DFT results

When Y2CH [R-3m] is calculated with DFT-PBEsol, the volume is 15.7 Å³ per atom.
We ran hybrid DFT (HSE06) on Ca4V2O9 [P-3c1] and found that its theoretical least direct gap is 3.68 eV.
We ran r²SCAN+U on Ba2CuF6 [Cmce] (remark: the magnetic order is undecided) and found that its largest atomic moment is 0.79 μB, its magnetisation is 0.09 T and its lead of parallel spins over the best other order is 0.0 meV per magnetic atom.
When Ti4WIr3 [Im-3m] is calculated with isotropic Eliashberg theory in PBEsol, with spin-orbit coupling, the superconducting temperature by isotropic Eliashberg theory, with spin-orbit coupling is 4.0 K.